crystal, theory, remark, "log10 of the forward rate constant in s⁻¹ (200 °C, per site at unit coverages)", "log10 of the forward rate constant in s⁻¹ (300 °C, per site at unit coverages)", "log10 of the forward rate constant in s⁻¹ (400 °C, per site at unit coverages)", "log10 of the backward rate constant in s⁻¹ (300 °C, per site at unit coverages)"
the reaction CHCH2OH* + O* → CCH2OH* + OH* on Ru(0001), harmonic transition-state theory on rev-vdW-DF2, this method missed its lab check on barriers, -1.3, 1.3, 3.1, 3.1